According to PBE+U, AgNiTi2F11 (space group C2/m) has a unit-cell parameter a of 9.012 Å, a unit-cell edge length b of 6.687 Å, a length of lattice vector c of 7.452 Å and a ∠(a, c) of the conventional cell of 115.5 deg.